1. Bi2CoTe5 in P-3m1: r2SCAN+rVV10 E_f -0.13 eV atom⁻¹
2. ScAl2B6 in P6/mmm: r2SCAN meta-GGA E_f -0.35 eV atom⁻¹
3. NiAuO2(NO3) in P-1: r2SCAN+rVV10 E_f -0.43 eV atom⁻¹
4. Ti2Ni3Bi3 in Fdd2: r2SCAN+rVV10 E_f -0.25 eV atom⁻¹
5. Na2Hf4V3N9 in C2/m: r2SCAN meta-GGA E_f -1.45 eV atom⁻¹
6. La2PdSiO6 in P2/m: r2SCAN meta-GGA E_f -2.89 eV atom⁻¹
7. Ru3Pt3Ga in P-1: r2SCAN meta-GGA E_f -0.24 eV atom⁻¹
8. wurtzite MgS in P63mc: r2SCAN+rVV10 E_f -1.65 eV atom⁻¹; vs expt.: MgS (Fm-3m): formation enthalpy -346 kJ/mol (298.15 K)
9. In2SiTe5 in P2_1/c: r2SCAN+rVV10 E_f -0.26 eV atom⁻¹
10. NiAl2GeO6 in R3: r2SCAN meta-GGA E_f -2.40 eV atom⁻¹
11. InWO in P-3: r2SCAN meta-GGA E_f -0.92 eV atom⁻¹
12. YNb3C3 in P1: DFT (PBEsol) E_f -0.58 eV atom⁻¹
13. In3Nb3W3N8 in P3, treated as non-magnetic: r2SCAN meta-GGA E_f -0.66 eV atom⁻¹
14. Rh3F4 in P-1: r2SCAN meta-GGA E_f -1.30 eV atom⁻¹
15. CsCo2O4 in I-4: r2SCAN+U E_f -1.17 eV atom⁻¹
16. ScZnIn in F-43m: r2SCAN meta-GGA E_f -0.42 eV atom⁻¹
17. Y7Ge in P6_3/mmc: r2SCAN meta-GGA E_f -0.15 eV atom⁻¹
18. Zr2PON in P6_3mc: r2SCAN+rVV10 E_f -2.27 eV atom⁻¹
19. BiTi2O6 in P-1: r2SCAN+rVV10 E_f -2.62 eV atom⁻¹
20. CuSc3O5 in P-1: r2SCAN meta-GGA E_f -3.22 eV atom⁻¹
21. CrVTe4 in P2/m: r2SCAN+rVV10 E_f -0.44 eV atom⁻¹
22. AgGaSiO5 in P1: r2SCAN meta-GGA E_f -1.77 eV atom⁻¹
23. HoCu4Au in F-43m: r2SCAN meta-GGA E_f -0.37 eV atom⁻¹
24. ErMnGa in Pnma: r2SCAN meta-GGA E_f -0.51 eV atom⁻¹